According to r²SCAN, BaVSn2F8 (P-1) has a largest atomic spin magnetic moment of 2.406 Bohr magnetons.

According to N12-SX, Ba2CaS3 (Immm, #71) has a computed band-gap energy of 3.3 eV.

At the HSE06 level, the (001) surface of K2TeSe3 (P21/c) (12.5 Å film) shows a nearest-neighbor distance averaged over all atoms of 2.759 angstrom, a film thickness t from the outermost nuclear positions of 11.54 angstrom and a shortest interatomic distance of 2.460 angstrom.

At the GGA-PBEsol level, substitutional Mn on the Co site (Mn_Co) (site 1 of 2) in FeCo3Ni12 (P4/mmm, #123) (16.7% Mn) shows a near-Fermi-level density of states (DOS, window half-width ≈ 0.4 eV) of 1.218 states/eV per atom, a spin polarization P close to the Fermi level of -65.12 %, a total spin magnetic moment of the cell of 32.87 Bohr magnetons and a largest atomic spin magnetic moment of 3.141 Bohr magnetons.

At the GGA-PBEsol level, a neutral In monovacancy (V_In) in ScIn2Hf4N7 (C2/m, #12) (28-atom cell) shows a near-Fermi-level density of states (DOS, window half-width ≈ 0.4 eV) of 0.207 states/eV per atom.

At the r²SCAN level, a (010)-oriented surface of Sr2AgAl (P21/m, #11) (11.6 Å film) shows a near-Fermi-level density of states (DOS, window half-width ≈ 0.2 eV) of 0.635 states/eV per atom.

According to PET-OMat-S (machine-learned potential), substitutional Ca on the Mg site (Ca_Mg) in MgLa2Cu4Si3 (P-4m2, #115) (1 in 4) has a substitutional energy of 0.7 eV.

At the r²SCAN+SOC level, the (100) surface of Ta5Pt (C2/m) (14.4 Å film) shows a work function φ of 4.1 eV.

At the OFR2 level, substitutional Ti on the W site (Ti_W) in BaW4O12 (Im-3m, #229) (1 in 8) shows a near-Fermi-level density of states (DOS, window half-width ≈ 0.4 eV) of 0.120 states/eV per atom.

At the r²SCAN level, the (110) surface of IrRhZnGa (F-43m) (8.5 Å film) shows a work function φ of 4.8 eV.

According to GGA-PBEsol, Sc2ZrTi3Mn2P4 (Cm) has a magnetic moment per atom of 0.2 Bohr magnetons per atom.

At the HSE06 level, MgAgCl3 (P-31m) shows a computed lowest direct bandgap of 4.718 eV.

According to MACE-MPA-0 (machine-learned potential), a neutral K monovacancy (V_K) (site 2 of 2) in alpha-K2ZnBr4 (28-atom cell, from the pure elements) has a ΔEf of 3.4 eV.

At the CAM-B3LYP level, thortveitite-type In2Ge2O7 (C2/m, #12) shows a computed width of the largest electronic gap close to EF of 6.982 eV and a computed E_LUMO − E_HOMO of 6.982 eV. In experiments on In2Ge2O7 (C2/m), the band gap is 4.43 eV.

At the HSE06 level, Ca3Zn11 (Immm) shows an E_form of -0.2 eV/atom.

At the r²SCAN level, L12 PuAl3 (remark: not the ground state) shows a near-Fermi-level density of states (DOS, window half-width ≈ 0.4 eV) of 1.104 states/eV per atom, a spin polarization P close to the Fermi level of 65.01 % and a largest atomic spin magnetic moment of 5.033 Bohr magnetons.

At the PET-OMat-S (machine-learned potential) level, TiNb3C2N2 (I4/mmm, #139) shows an elastic stiffness c44 of 106.3 GPa, a Poisson's ratio νH in the Hill approximation of 0.287, a longitudinal wave speed cL in a polycrystal of 8.123 km s⁻¹, a speed of sound (shear waves, polycrystal) of 4.436 km s⁻¹ and a Debye temperature from elastic constants of 663.6 K.

According to HSE06, MnCo2CuN (P2/m, #10) has a near-Fermi-level density of states (DOS, window half-width ≈ 0.4 eV) of 0.180 states/eV per atom, a spin polarization P close to the Fermi level of -53.22 % and a largest atomic spin magnetic moment of 3.591 Bohr magnetons.

At the PBEsol+DMFT level, substitutional Si on the Al site (Si_Al) (14-fold site) in LaCr4Al8 (C2/m, #12) (1 in 16) shows a largest screened d-shell local moment in the paramagnetic phase of 0.993 Bohr magnetons and a maximum equal-time d-shell moment of 2.246 Bohr magnetons.

At the BEEF-vdW level, Zr2PtSi2 (C2/m, #12) shows a near-Fermi-level density of states (DOS, window half-width ≈ 0.4 eV) of 0.557 states/eV per atom.

At the HSE06 level, the (010) surface of CsHS2O7 (P-1) (7.6 Å film) shows an ionization potential of 9.0 eV.

At the HISS level, RbScTe2 (R-3m, #166) shows a computed band-gap energy of 2.0 eV.

At the r²SCAN level, a neutral Cu-on-Nb antisite (next to 1 Cu and 13 Nb) in Nb3Cu (P4/nmm) (32-atom cell) shows an average outward relaxation of the first-neighbor shell around the defect of -0.006 angstrom and a displacement d_max of the most displaced host atom of 0.049 angstrom.

According to HSE06+D3(BJ), Mo2ReS5Te (Cm, #8) has a near-Fermi-level density of states (DOS, window half-width ≈ 0.4 eV) of 0.229 states/eV per atom.

According to AM05, LaNiAl4Ge2 (R-3m) has a near-Fermi-level density of states (DOS, window half-width ≈ 0.4 eV) of 0.257 states/eV per atom.

According to r²SCAN, a (100)-oriented surface of FePt (C2/m, #12) (4.3 Å film) has a work function φ of 4.9 eV.

According to LDA, SrRuAlO6 (P312) has a magnetic moment per atom of 0.0 Bohr magnetons per atom.

At the TM level, substitutional Mo on the Si site (Mo_Si) in wurtzite-stannite MgCu2SiS4 (1 in 4) shows a total spin magnetic moment of the cell of 2 Bohr magnetons and a largest atomic spin magnetic moment of 1.416 Bohr magnetons.

According to r²SCAN, neutral In on the Ga site (In_Ga) in ZrIn2Ga (P4/mmm, #123) (32-atom cell) has a near-Fermi-level density of states (DOS, window half-width ≈ 0.4 eV) of 0.405 states/eV per atom.

According to MS-B86bl, neutral As on the Sn site (As_Sn) in K2PbSnAs2 (P3m1, #156) (24-atom cell) (remark: doubtful: the moment doesn't fit the electron count, so bands are partly filled on this k-mesh) has a total spin magnetic moment of the cell of 0.556 Bohr magnetons and a largest atomic spin magnetic moment of 0.085 Bohr magnetons.

At the r²SCAN+SOC level, Zr6NbBi (Amm2) shows an average volume per atom of 23 Å3/atom.

At the r²SCAN level, a (010)-oriented surface of AgBi2O3F (P21/m, #11) (7.1 Å film) shows a CBM depth below vacuum of 2.7 eV.